Calculated properties

Q: What does PBEsol ΔSCF on r²SCAN+rVV10 geometries give for a Ru atom (in a molecule with no bond to the surface; bonded to 10 C) of intact adsorbed Ru(EtCp)2 on (1̄11)-oriented monoclinic HfO₂ after surface hydroxylation (2.3 × 10¹⁴ terminal and 2.3 × 10¹⁴ bridging OH groups/cm²) (surface coverage 0.76 nm⁻²) (remark: its lab check passed, but had no case like this; its calibration, in a metal, may not carry over; less sure for a transition metal in a compound)?
A: The Ru 3d5/2 binding energy (referenced to the vacuum level of the adsorbate-free surface, calibrated to one measured line) is 285.08 eV.

Q: What does RPBE ΔSCF on r²SCAN+rVV10 geometries give for a surface Ru atom (bonded to 9 Ru, and to C and Hf of the adsorbate; 0.1 Å above the adsorbate-free surface's top heavy atom; one of 2 alike) beside intact adsorbed Hf(MeCp)2Me(OMe) on clean Ru(0001) (surface coverage 0.63 nm⁻²) (remark: its lab check passed, but had no case like this; partly dissociated, with a bond stretched by over 18%; at best metastable, as a reacted form is lower)?
A: The binding energy of the Ru 3d5/2 photoemission line (zero at the Fermi level, calibrated using one measured line) is 279.76 eV and the Ru 3d5/2 chemical shift referenced to the substrate's own Ru 3d5/2 line is -0.24 eV.